Computed values

orthorhombic W6Ir5Pt (Pmm2, no. 25), under 2.5 GPa pressure by PW91 → density of electronic states g(E) within roughly 0.4 eV on either side of the Fermi level 0.592 states/eV per atom
α-Ti (P63/mmc) by r2SCAN (remark: without LO-TO splitting) → highest phonon wavenumber at q = 0 (without LO–TO splitting) 171 cm-1